{"formula": "trigonal CdHgSTe", "sg": "#156", "case": "+2.4% uniaxial strain along [0001]", "xc": "MACE-MPA-0 (machine-learned potential)", "strain energy [meV/atom]": 2.773, "axial stress under uniaxial loading (tensile positive) [GPa]": 1.180}
{"formula": "tetragonal LiCu3", "sg": "#139", "case": "-1.5% biaxial strain in the (110) plane", "xc": "PET-MAD-S 1.6 (machine-learned potential)", "strain energy [meV/atom]": 3.127, "average in-plane stress (tensile positive) [GPa]": -2.941}
{"formula": "orthorhombic RhPtO4", "sg": "#47", "case": "+2.4% biaxial strain in the (001) plane", "xc": "SevenNet-0 (machine-learned potential)", "strain energy [meV/atom]": 20.45, "average in-plane stress (tensile positive) [GPa]": 11.91}
{"formula": "Ba2SrTi3O9", "sg": "Pmm2", "case": "+1% uniaxial strain along [100]", "xc": "SevenNet-l3i5+D3(BJ) (machine-learned potential)", "strain energy [meV/atom]": 0.823, "axial stress under uniaxial loading (tensile positive) [GPa]": 2.070}
{"formula": "monoclinic HfZrTi2O8", "sg": "#8", "case": "+1.12% shear strain between [010] and [100]", "xc": "DFT-r2SCAN", "strain energy [meV/atom]": 0.200, "τ [GPa]": 0.427}
{"formula": "monoclinic Mg5ZnO6", "sg": "#12", "case": "+2.4% biaxial strain in the (001) plane", "xc": "DFT-PBEsol", "strain energy [meV/atom]": 9.544, "average in-plane stress (tensile positive) [GPa]": 6.664}
{"formula": "rock-salt SnS", "sg": "#225", "case": "+2% biaxial strain in the (001) plane, other dimensions held", "xc": "DFT-PBE", "strain energy [meV/atom]": 8.187, "average in-plane stress (tensile positive) [GPa]": 2.582}
{"formula": "orthorhombic Pb2SnTiO6", "sg": "#38", "case": "-0.5% biaxial strain in the (001) plane", "xc": "PET-OMAD-S (machine-learned potential)", "strain energy [meV/atom]": 0.426, "average in-plane stress (tensile positive) [GPa]": -1.043}